First-principles data

At the r2SCAN+rVV10 level, Y₆Co₂In [Immm, No. 71] shows a crystal elongation from the Wulff construction of 1.13, an equilibrium morphology flatness of 1.01, a percentage area of the main crystallographic form in the equilibrium habit of 17 %, a mean surface energy of the equilibrium morphology of 1.311 J/m², an E_form (5 nm NP) of 0.034 eV atom⁻¹ and a sphericity of the equilibrium crystal shape of 0.96.